DFT results

With DFT (LDA), we obtain for CdSiP2 chalcopyrite a longitudinal speed of sound of 5.93 km/s, a transverse speed of sound of 3.22 km/s and a Debye temperature of 388 K. When CdSiP2 (I-42d) is measured, the Debye temperature is 282 K (chalcopyrite).
With r2SCANh, we obtain for triclinic CuWO4 an elastic constant C33 of 204 GPa, an elastic constant C44 of 81.6 GPa and an elastic constant C66 of 76.7 GPa.
Calculations on scheelite-type NaIO4 (I4_1/a) with HSEsol yield a theoretical band gap of 4.03 eV.
Calculations on NbFeSb half-Heusler with BEEF-vdW yield a magnetic moment of 0.00 μB/atom.